First-principles data

crystal & system & method & remark & result \\
\hline
tetragonal (P42/nmc) phase of Hf$_{0.5}$Zr$_{0.5}$O$_{2}$ doped with Ba on 3.12% of cation sites, with 1.56% of the O sites vacant for charge compensation & in-plane lattice fixed to the polar phase's (001) plane at -3% biaxial strain, most stable orientation of this phase, one Zr$_{16}$Hf$_{15}$BaO$_{63}$ special quasirandom structure & r2SCAN+rVV10 & the tetragonal cell is distorted, and is tetragonal only on average & mean Born effective charge on Ba atoms 2.81 e; mean Born effective charge on Hf atoms 5.26 e; mean Born effective charge on Zr atoms 5.35 e; mean Born effective charge on O atoms -2.66 e \\
tetragonal (P42/nmc) phase of HfO$_{2}$ doped with Ba on 3.12% of cation sites, with 1.56% of the O sites vacant for charge compensation & in-plane lattice fixed to the polar phase's (111) plane at +1% biaxial strain, most stable orientation of this phase, one Hf$_{31}$BaO$_{63}$ special quasirandom structure & r2SCAN+rVV10 & the tetragonal cell is distorted, and is tetragonal only on average & mean Born effective charge on Ba atoms 2.78 e; mean Born effective charge on Hf atoms 5.23 e; mean Born effective charge on O atoms -2.62 e \\
monoclinic (P21/c) ZrO2 with Ba on 3.12% of the cation sites and compensating vacancies on 1.56% of the O sites & clamped to the polar phase's (001) plane at -1% biaxial strain, in its own lowest orientation, one quasi-random Zr31BaO63 cell & r2SCAN+rVV10 & - & mean Born effective charge on Ba atoms 2.91 e; mean Born effective charge on Zr atoms 5.29 e; mean Born effective charge on O atoms -2.65 e \\